DFT results

According to r2SCAN+rVV10, FeB(210) (Pnma) deposited on BaMoO3(100) (Pm-3m) has a work of separation of 2.05 J/m2, a smallest cross-interface atomic separation of 2.11 Å and a ΔΦ (film relative to the substrate) of 1.85 eV.